MGGAC gives tetragonal YBiO₄ (I4₁/amd, #141) (in the YVO₄ lattice) a CBM effective mass of 0.31 m_0.